When a Ga atom (bonded to 4 O; 3.37 Å from the defect) at an O vacancy (charge 0; the missing O was bonded to 3 In and 1 Ga; nearest metals In at 1.7 Å, In at 2.0 Å, Ga at 2.2 Å, In at 2.7 Å and Ga at 3.3 Å) in a-In-Ga-O (cation ratio In:Ga = 2:1) is calculated with HSE06 on r²SCAN geometries (remark: such values missed their lab check; a learned potential made the glass; includes a lasting rearrangement of the glass), the C_Q (e²qQ/h) of ⁷¹Ga is 26.9 MHz.